DFT results

formula  space group  system  method  remark  result
gas-phase bond fission of AlFCl2 yielding AlCl2 + F  -  -  PBE0-D3(BJ)//ωB97X-D3(BJ)  not checked against measurements  BDE(0 K) 6.32 eV
beta-Ga2O3  C2/m  V_Ga defect, charge -2, spin 1/2, on the Ga site with 4 O at a mean 1.84 Å, about Cs symmetry, nucleus: Ga with 6 O at 1.91 to 2.11 Å, 1.98 Å from the atom with the most spin, mean of 2 alike  HSE06  the state is in doubt  e²qQ/h for ⁶⁹Ga 11.7 MHz; quadrupolar asymmetry parameter ηQ 0.38; local spin population from Voronoi analysis -0.007 electrons; net s-electron spin within the atom's projector augmented-wave sphere -0.005 electrons; p-projected spin magnetization within the atom's PAW sphere -0.008 electrons; d-projected spin magnetization within the atom's PAW sphere 0.001 electrons
reaction HF* → F* + H* on Mo/Si-terminated tetragonal MoSi2(110)  -  -  rev-vdW-DF2  -  d(F–H) at the transition state for the bond being cleaved 1.29 Å; abs(ν_imag) at the TS, rigid slab 1061 cm-1; q_Bader(ads) at the TS -0.57 e; ZPE correction to the forward barrier -0.13 eV
amorphous Al2O3 film surface with an areal OH density of 7.2/nm²  -  Mo(CO)6 adsorbed on a full inhibitor layer of 1-octanethiol (bound by OctSH + OH* → C8H17S* + H2O; 4.5 per nm²), less one molecule per cell,, slab cell with a surface area of 1.11 nm²  transition-state theory on r2SCAN+rVV10  not checked against measurements; one patch of a glass that a learned potential made; the slab has a lower form; with estimated vibrations  Arrhenius activation energy Ea,des for desorption of the intact molecule, T = 250 °C 0.37 eV; log₁₀ of the Arrhenius prefactor for desorption of the intact molecule, in s⁻¹, at 250 °C 16.4; base-10 logarithm of the rate constant for desorption of the intact molecule in s⁻¹ at 150 °C 12.0; base-10 logarithm of the rate constant for desorption of the intact molecule in s⁻¹ at 250 °C 12.9
Pt/TiN(111) (single adatom, 1 ML NH adsorbed at next-layer N sites)  -  prior to any reaction with the substrate  RPBE  the same calculation in r2SCAN+rVV10 missed its lab check; rests on an intact structure that is metastable against reacting with the surface; an idealized termination  adsorption energy relative to the isolated gas-phase atom (positive = exothermic) 1.44 eV
Na–Tl pair (neutral atoms, isolated)  -  lowest-lying state found, unrestricted orbitals  scalar-relativistic r2SCAN  spin-contaminated, so the true ground state's may differ  net number of unpaired electrons at 1 Å 2
gas-phase reaction Mo(C6H6)2 → Mo(C6H6) + C6H6  -  -  a collision-limit estimate on ωB97M-V//PBE0-D3(BJ)  not checked against measurements; unsure, as CCSD(T) disagrees  log10 of an upper bound on the high-pressure rate constant in s⁻¹ at 200 °C -16.8; log10 of an upper bound on the high-pressure rate constant in s⁻¹ at 300 °C -10.5; log10 of an upper bound on the high-pressure rate constant in s⁻¹ at 400 °C -6.2
a-InGaZnO4  -  O atom (bonded to 1 In, 1 Ga and 1 Zn; 3.86 Å from the defect) at interstitial H (charge -1; as H on metal; nearest metals In at 1.9 Å, In at 2.2 Å, Ga at 2.6 Å, Ga at 2.6 Å and Zn at 2.8 Å)  r2SCAN  not checked against measurements; a learned potential made the glass; usually not the lowest form at this charge; without the cell's charged background, about 0.2 eV higher per unit of positive charge; with the core hole its sign may differ  initial-state O 1s core-level binding energy shift relative to the O average in the defect-free film -0.11 eV; O 1s BE shift (initial state only, same atom, defective minus pristine) -0.04 eV
the gas-phase dissociation Hacac → CH3C(O)CHC(CH2)OH + H  -  parent molecule: acetylacetone (enol)  CCSD(T)//ωB97X-D3(BJ)  not checked against measurements  BDE(0 K) 3.90 eV
gas-phase reaction Ca(OtBu)2 → Ca(OtBu) + OtBu  -  -  PBE0-D3(BJ)  not checked against measurements  bond dissociation enthalpy at 298 K 381.8 kJ mol⁻¹; reaction entropy ΔSr (298 K, 1 bar) 154 J/(mol K)
rock-salt TaN  -  -  HSE06  not checked against measurements; the lattice has imaginary phonons at 295 K in one or more functionals  AFS (sum of spin-up and spin-down) 66.2 Å⁻²; mean Fermi velocity vF 13.1 ×10⁵ m/s; density of states at the Fermi level 0.337 states/(eV atom)
wurtzite GaN with Zn on 4.17% of the cation sites and Ti on 4.17% of the cation sites  -  stress-free, one quasi-random Ga44Zn2Ti2N48 cell, lowest unconstrained path found for polarization reversal in 48 formula units  r2SCAN  not checked against measurements  polarization switching barrier 112.2 meV per formula unit
pristine iridium (111) substrate  -  surface Ir atom (bonded to 9 Ir, and to O of the adsorbate; 0.1 Å above the adsorbate-free surface's top heavy atom; one of 2 alike) beside intact adsorbed O2, adsorbed at an areal density of 0.98/nm²  PBEsol ΔSCF on r2SCAN+rVV10 geometries  -  Ir 4f7/2 XPS peak position on a Fermi-referenced binding-energy scale calibrated with one measured line 60.84 eV; XPS chemical shift of Ir 4f7/2 from the substrate component 0.03 eV
gas-phase dissociative electron attachment e⁻ + HCOOMe → OCH3 + HCO⁻  -  parent molecule: methyl formate  B2GP-PLYP-D3(BJ)//ωB97X-D3(BJ)  not checked against measurements  0 K thermochemical threshold energy 3.98 eV
2×1-reconstructed Si(100) with both atoms of each dimer terminated by one H apiece  -  reaction BuPO3H2 → O2P(OH)Bu* + H* (by O-H scission, opening one of the surface's Si-Si bonds; BuPO3H2 = butylphosphonic acid), 1.18 nm² surface unit cell, gas-phase pressure of 10 Pa  transition-state theory on HSE06-D3(BJ)//r2SCAN+rVV10  r2SCAN+rVV10 missed its lab check on sticking probabilities; a lower path may exist; the product can fall back, so it assumes a further step that takes 1 s; with estimated vibrations  lg(r_net / s⁻¹) per site, competing pathways excluded, T = 150 °C -6.2; lg(r_net / s⁻¹) per site, competing pathways excluded, T = 250 °C -5.6; lg(r_net / s⁻¹) per site, competing pathways excluded, T = 350 °C -6.5; lg(r_net / s⁻¹) per site, competing pathways excluded, T = 450 °C -7.7
the gas-phase dissociation GeMe3(OH)⁺ → GeMe3 + OH⁺  -  -  ωB97M-V//ωB97X-D3(BJ)  not checked against measurements  dissociation energy (T = 0 K) 8.37 eV
amorphous In-Ga-Zn oxide (In:Ga:Zn = 4:2:3)  -  In atom (neighbours O at 2.06, 2.11, 2.17, 2.20 and 2.29 Å; nearest metal In at 3.18 Å), defect-free, quenched sample 5  LAK ΔSCF on r2SCAN geometries  not checked against measurements; a learned potential made the glass  In 3d XPS binding energy shift vs. the mean over In atoms in the defect-free film 0.13 eV
clean GaN(10-10) slab  -  surface N atom (bonded to 3 Ga, and to Si of the adsorbate; 0.1 Å above the adsorbate-free surface's top heavy atom) beside reacted SiH2Cl2 (split into ClH2Si (on Ga and N) and Cl (on Ga)), adsorbed at an areal density of 1.01/nm²  r2SCAN+rVV10  other products may be lower  shortest N–Ga bond length 1.99 Å; maximum N–Ga bond length 2.00 Å; length of the N-Si bond to the adsorbed species 1.74 Å
gas-phase dissociation InCl2(OPh) → InCl2 + OPh  -  -  PBE0-D3(BJ)//ωB97X-D3(BJ)  not checked against measurements  BDE(0 K) 2.06 eV
ZnO (P63mc) at a doping level of 2.6×10²¹ cm⁻³ (6.25% substitution of Zn by Lu)  -  periodic dopants in the neutral charge state, lattice vectors of the r2SCAN-relaxed undoped host  r2SCAN  not checked against measurements  Δ(EF − E_CBM) on switching on spin-orbit coupling for the pristine host in the rigid-band approximation (RBA) at the same n-type carrier density 0.000 eV
Ta-site Ag in amorphous Ru37Ta37N26  -  averaged over sites  PBEsol on r2SCAN geometries  not checked against measurements; a learned potential made the glass; some hops differ from the host atom's; only 2 sites gave a value; sites were chosen for an easy hop of the host's atom  binding energy to a neighboring Ta vacancy (positive = attractive) -0.40 eV; ΔEa vs Ta self-diffusion, vacancy hop (barrier difference − binding) -0.91 eV
w-Al0.75Sc0.25N:La with La at 8.33% of cation sites  -  (0001) layer under equibiaxial strain of +2%, one Al32Sc12La4N48 special quasi-random cell, domain-wall-free polarity inversion through the h-BN-like layered structure  r2SCAN  not checked against measurements  polarization switching barrier 233.8 meV per formula unit; E_reversed − E_initial (dopants fixed in place) 23.8 meV per formula unit; half the switched polarization along c 99.6 μC cm⁻²
amorphous WO3 with 4.1 × 10¹⁴ OH/cm² (model of W native oxide)  -  reaction Ru(cymene)(chd) → Ru(cymene)* + chd (Ru(cymene)(chd) = (1,3-cyclohexadiene)(p-cymene)ruthenium), 1.46 nm² surface unit cell, gas-phase pressure of 10 Pa  transition-state theory on r2SCAN+rVV10  this method missed its lab check on sticking probabilities; a lower path may exist; an electron probably moves on adsorption; an upper limit; from a constrained structure, not a true saddle; one patch of a glass that a learned potential made; the adsorbed molecule is an ion; with estimated vibrations  Arrhenius activation energy for reaction from the adsorbed state (250 °C) 1.93 eV; log10 A (s⁻¹), reaction from the adsorbed state, 250 °C 13.5; log10[k(250 °C)/s⁻¹] for the adsorbed precursor state reacting -5.1
monoclinic InAl7N8  Cm  Ti_i defect, ordered alloy  r2SCAN  the spin is unsure; a lower state may be missing  Ti local moment for q = +1 (PAW sphere) 1.93 μB
short-circuited Pt(001)/PbTiO3(001)/Pt(001) capacitor with a tetragonal P4mm film  -  17 cation planes thick, ending in TiO2, fcc Pt strained to fit the film, abrupt single-domain model, with Hf in place of all the outermost cations at its top interface, polarized toward the top interface  PBEsol on r2SCAN+rVV10 geometries  not checked against measurements; a band edge may be pinned at the Fermi level  change in the top electron barrier on going from the stoichiometric to the off-stoichiometric interface 1.28 eV
Al–Ge pair (neutral atoms, isolated)  -  lowest-lying state found, measured from the free-atom dissociation limit  scalar-relativistic LDA  not checked against measurements  interaction energy ΔE_int at 1.8 Å -0.051 eV; interaction energy ΔE_int at 2 Å -1.821 eV; interaction energy ΔE_int at 2.2 Å -2.775 eV
N in hcp Ru at the symmetric tilt grain boundary with boundary plane (20-21) and rotation axis [1-210]  -  one impurity atom per 0.72 nm²  PBEsol  only its sign in r2SCAN was checked against measurements  Δ(2γ_int) per solute atom in the Rice-Wang model, solute in the as-cleaved position (negative = embrittling) -1.45 eV
cubic Al3Li  Pm-3m  Li_i defect  r2SCAN + defect scattering theory  not checked against measurements; a host atom left its site as it relaxed  specific residual resistivity (dilute limit) 2.37 μΩ cm per at.%
β-Si3N4  P63/m  Mg_i defect, +2 charge state, 1 × 10²⁰ defects per cm³, excluding phonon scattering by free carriers  r2SCAN + T-matrix and Boltzmann transport  this method missed its lab check on dopants that give free carriers; the defect's scattering is probably a little low; this method makes the pure crystal's conductivity far too high; rough, as an atom is too loosely held to be harmonic  mean defect-induced phonon scattering rate at 2 THz 0.60 ns⁻¹; mean defect-induced phonon scattering rate at 3 THz 30 ns⁻¹; mean defect-induced phonon scattering rate at 4 THz 6.4 ns⁻¹; mean defect-induced phonon scattering rate at 6 THz 35 ns⁻¹; mean defect-induced phonon scattering rate at 8 THz 66 ns⁻¹; mean defect-induced phonon scattering rate at 12 THz 36 ns⁻¹
rutile (TiO2)  -  Br_O defect  r2SCAN with HSE06 band edges + a polaron self-interaction correction  this method missed its lab check on levels  ZPL energy for hole capture by the 0 charge state 3.21 eV; Franck–Condon shift for hole capture at charge 0 0.62 eV; ⟨ħω⟩ (h⁺ capture, initial q = 0) 80 meV; HR factor S, lower limit (h⁺ capture, charge state 0) 7.7; classical hole capture barrier (q = 0) 2.72 eV; emission bandwidth at 300 K for hole capture by a center of charge 0 0.55 eV
gas-phase reaction TaCl4(NEtMe) → TaCl4(NHMe) + C2H4  -  -  CCSD(T)//PBE0-D3(BJ)  not checked against measurements  ΔH_rxn at 298 K 83.2 kJ mol⁻¹
antipolar o-HfO2 (Pbca)  -  lattice-matched to the polar phase's (101) plane under -3% biaxial strain, in its own preferred orientation by energy  r2SCAN+rVV10  not checked against measurements  total energy relative to the ferroelectric orthorhombic (Pca2_1) film -34.8 meV per formula unit